Calculated properties

When a silver-for-iridium substitution (14-fold site) in Al4Ir2NiRu [P4mm, No. 99] (1-in-8 replacement) is calculated with SevenNet-0 (machine-learned potential), the energy of substitution is 1.55 eV. When a neutral vacancy on the cobalt sublattice (site 2 of 3) in Co5Ga3 [Cmmm, No. 65] (32-atom simulation cell) is calculated with r²SCAN, the mean radial displacement of the defect's first coordination shell (positive outward) is -0.071 Å and the maximum host-atom displacement Δr_max is 0.090 Å. When neutral copper on the silicon site in Cu2GeLaSi [I4mm, No. 107] (25-atom simulation cell) is calculated with r²SCAN, the density of electronic states g(E) within roughly 0.4 eV on either side of the Fermi level is 0.337 states/eV per atom. When the AgInS2 (100) surface [Pmn21, No. 31] (8.2 Å thick film) is calculated with BEEF-vdW (remark: doubtful: it includes the strain energy of another functional's geometry), the γ_surf is 0.29 J m⁻². When CoPd3Si4 [Pm, No. 6] is calculated with OFR2, the density of electronic states g(E) within roughly 0.4 eV on either side of the Fermi level is 0.281 states/eV per atom. When the Co3Zn (10-10) surface [R-3m, No. 166] (5.1 Å thick film) is calculated with PBEsol, the total magnetic moment per atom is 1.19 Bohr magnetons per atom. We ran HSE06 on Mg4Ta3MnN8 [R-3m] and found that its density of electronic states g(E) within roughly 0.4 eV on either side of the Fermi level is 0.145 states/eV per atom, its electron spin polarization in an energy window around EF is -1.79 % and its maximum atom-resolved spin moment is 4.236 μB. When the neutral hafnium self-interstitial in HfS6VZr [R3, No. 146] (36-atom simulation cell) is calculated with PBEsol+DMFT, the highest long-lived on-site d-electron moment in the paramagnetic (PM) phase is 2.004 μB and the max. instantaneous d moment is 2.376 μB. When Sc4Zr [I4/m, No. 87] is calculated with r2SCAN+SOC, the density of electronic states g(E) within roughly 0.2 eV on either side of the Fermi level is 1.374 states/eV per atom. We ran r²SCAN on S3Te5W4 [Cm, No. 8] (remark: doubtful: it includes the strain energy of another functional's geometry) and found that its formation energy per atom is -0.37 eV/atom. When a copper-for-palladium substitution in CoNi2Pd [P-6m2, No. 187] (1-in-9 replacement) is calculated with r2SCAN+rVV10 (remark: doubtful), the total spin magnetic moment of the cell is 33.86 μB. We ran r2SCAN+SOC on PdAsS [P213] and found that its density of electronic states g(E) within roughly 0.4 eV on either side of the Fermi level is 0.426 states/eV per atom.